Computed values

DFT (LDA) run on hexagonal MgZnSSe (P63mc), at 2 GPa finished: V/N = 21.1 Å3/atom
SevenNet-l3i5 (machine-learned potential) run on rhombohedral Ga7P3Bi3Sb (R3m) finished: V/N = 26.6 Å3/atom
DFT-r2SCAN run on K6Ag2IBr3 (C2) finished: V/N = 39.3 Å3/atom
r2SCAN-L run on monoclinic SrCaPb2TeSeS2 (Pm) finished: V/N = 29.1 Å3/atom